First-principles data

## ZrTaC2 (space group P-6)
PBEsol results
DOS near E_F (about ±0.4 eV): 0.612 states/eV per atom

## GaFe2C (space group C2/m)
PET-OMat-S (machine-learned potential) results
remark: not the ground state; without LO-TO splitting
highest phonon wavenumber at q = 0 (without LO–TO splitting): 644 cm-1

## Hg3Se2Te (space group Imm2)
AM05 results
incompressibility: 45 GPa

## NbLaGe (space group P4/nmm)
PBEsol results
elastic tensor component C33: 110.2 GPa
elastic tensor component C44: 6.56 GPa
direction-averaged Drude plasma frequency: 2.783 eV
Drude plasma frequency for light polarized in the basal plane: 3.053 eV
unscreened plasma frequency along c: 2.144 eV
direction-averaged ρλ: 21.94 10⁻¹⁶ Ω m²

## Ca2N2Cl (space group C2/c)
HSE06 results
lowest ω_opt(Γ) (< 0 if imaginary): 109.7 cm-1

## ZrTaTi2N4 (space group I4/mmm)
r2SCAN results
DOS near E_F (about ±0.2 eV): 0.424 states/eV per atom

## Nb2Cu4TlKS8 (space group Pm)
HSE06 results
theoretical bandgap: 2.58 eV

## Mo4NbSi (space group Amm2)
vdW-DF3-opt1 results
ΔE_f: -0.11 eV/atom

## NaCP (space group Cc)
PBEsol results
remark: doubtful
hole effective mass m_h* harmonically averaged over directions: 1.814 m_0

## AlFeRuHf (space group F-43m)
PBEsol results
remark: without LO-TO splitting
highest phonon wavenumber at q = 0 (without LO–TO splitting): 305 cm-1

## TbSF (space group P4/nmm)
PBEsol+U results
theoretical bandgap: 0.88 eV

## Pd8CuCo (space group Cmmm), at p = 6 GPa
r2SCAN results
lowest ω_opt(Γ) (< 0 if imaginary): 91.10 cm-1

## MgScPtCu (space group F-43m)
r2SCAN results
ΔE_f: -0.73 eV/atom

## WGa2 (space group Cmcm), on the lattice of WAl2
MACE-MPA-0 (machine-learned potential) results
lowest ω_opt(Γ) (< 0 if imaginary): 91.28 cm-1

## potassium arsenide (space group P63/mmc)
HSE06@PBE results
theoretical bandgap: 0.78 eV

## NaBrF2 (space group P63/mmc)
BEEF-vdW results
electron effective mass: 0.89 m_0

## Ag3SeF (space group R3)
PBEsol+D3 results
remark: doubtful: it relaxed to a cell whose proportions differ from the given one's by over 8%
elastic tensor component C33: 90.68 GPa
elastic tensor component C44: 5.90 GPa
Poisson's ratio from the Hill-averaged bulk and shear moduli: 0.459
longitudinal wave velocity of the polycrystalline aggregate: 3.356 km/s
polycrystalline transverse sound velocity: 0.925 km/s
Θ_D (elastic): 120.0 K

## MoNaCl6 (space group R-3), uniaxially strained by +1% along [0001]
OFR2 results
cell volume per atom: 24.0 A^3/atom

## Zn3AsCl3 (space group Pm)
r2SCAN results
unit-cell parameter a: 6.548 Å
unit-cell parameter b: 4.036 Å
lattice parameter c: 6.729 Å
theoretical density: 3.528 g/cm³
average nearest-neighbor distance ⟨d_NN⟩: 2.352 Å
∠(a, c) of the conventional cell: 92.60 degrees

## Fe6AlGe (space group P4/mmm)
HISS results
remark: doubtful: it relaxed to a cell whose proportions differ from the given one's by over 8%
DOS near E_F (about ±0.2 eV): 0.383 states/eV per atom
spin polarisation in the vicinity of the Fermi level: -47.97 %
maximum site-projected spin moment: 3.268 μB

## PbSn4GeS2Te4 (space group Cm)
PET-OMat-S (machine-learned potential) results
G_VRH: 14.64 GPa
Young's modulus E in the Hill approximation: 37.12 GPa
ω_max(Γ) of the simulation cell: 225.7 cm-1
Poisson's ratio from the Hill-averaged bulk and shear moduli: 0.268
longitudinal wave velocity of the polycrystalline aggregate: 2.766 km/s
polycrystalline transverse sound velocity: 1.557 km/s

## CuAsS (space group P-3m1), using the CuAsSe cell parameters
HISS+SOC results
DOS near E_F (about ±0.2 eV): 0.210 states/eV per atom

## InGaSSe (space group R3m)
MACE-MPA-0+D3(BJ) (machine-learned potential) results
incompressibility: 37 GPa

## BaSrPt2Ge6 (space group Amm2)
MACE-MPA-0 (machine-learned potential) results
polycrystalline transverse sound velocity: 2.006 km/s
Θ_D (elastic): 239.3 K